First-principles data

Task: estimate the LDA result for CdTi3N2(10-12) (space group P63/mmc).
Answer: surface energy per unit area 2.1 J/m²

Task: estimate the r²SCAN+rVV10 result for MgSc2Te4 (space group R-3m).
Answer: theoretical Eg (direct) 1.76 eV